Calculated properties

MnFePdGa (space group F4̄3m)
functional: hybrid DFT (HSE06)
net magnetic moment μ: 1.8 μB per atom

BaMnFeP₂ (space group I4̄m2)
functional: DFT-PBEsol
net magnetic moment μ: 0.2 μB per atom